First-principles data

CH2C(O)CC(CH)O(ads) → CH2C(O)CC(C)O(ads) + H(ads) on the Mo(110) surface by harmonic transition-state theory on optB88-vdW//rev-vdW-DF2 (remark: the same calculation in rev-vdW-DF2 missed its lab check on barriers) -> base-10 logarithm of the forward reaction rate constant in s⁻¹ at 200 °C 4.8, base-10 logarithm of the forward reaction rate constant in s⁻¹ at 300 °C 6.2, base-10 logarithm of the forward reaction rate constant in s⁻¹ at 400 °C 7.2, log10 of the reverse rate constant in s⁻¹ at 300 °C, per site at unit coverages 2.5
the reaction SiFCH3* → SiCH3* + F* on Ru(0001) by harmonic transition-state theory on optB88-vdW//rev-vdW-DF2 (remark: the same calculation in rev-vdW-DF2 missed its lab check on barriers) -> base-10 logarithm of the forward reaction rate constant in s⁻¹ at 200 °C 3.8, base-10 logarithm of the forward reaction rate constant in s⁻¹ at 300 °C 5.4, base-10 logarithm of the forward reaction rate constant in s⁻¹ at 400 °C 6.5, log10 of the reverse rate constant in s⁻¹ at 300 °C, per site at unit coverages 9.7